DFT results

| Formula | Case | Functional | Remark | Result |
|---|---|---|---|---|
| cyclo-CH2CHCHCHCHCH adsorption structure on Ir(100) | - | rev-vdW-DF2 | - | shortest C-Ir distance (adsorbate C, surface Ir) 2.13 Å; length of the longest C-C bond within the adsorbed species 1.52 Å |
| CH2 adsorbed on Si-terminated IrSi(011) (axes b < a < c) precovered with 8.9 CH3 per nm² | 1.57 nm² cell | rev-vdW-DF2 | the layer has a lower arrangement that the search missed | shortest C-Ir distance (adsorbate C, surface Ir) 2.08 Å; largest C-H bond length inside the adsorbate 1.10 Å |